First-principles data

crystal & space group & system & theory & remark & ballistic conductance per width [G₀/nm] & ballistic conductance per cross-sectional area [×10¹⁵ S/m²] & ratio to the bulk's ballistic conductance per area & ratio to the bulk's conductivity (at the same constant relaxation time) \\
\hline
MoP & P$\bar{6}$m2 & freestanding 0.56-nm-thick (10$\bar{1}$0)-oriented thin film, 4-atomic-layer slab, asymmetrically terminated, topmost layer P, 300 K, J ∥ [0001] & PBEsol + non-self-consistent spin-orbit coupling on rescaled r2SCAN geometries & not checked against measurements & 4.89 & 0.681 & 0.899 & 0.567 \\
Rh & Fm$\bar{3}$m & freestanding 1.76-nm-thick (111)-oriented thin film, 8-atomic-layer slab, ordered N adsorption on the top side at a coverage of 8 × 10¹⁴ atoms/cm², conduction along [10$\bar{1}$] at 300 K & RPBE on rescaled r2SCAN geometries & not checked against measurements; functionals differ widely on its moments & 34.7 & 1.51 & 0.669 & 0.439 \\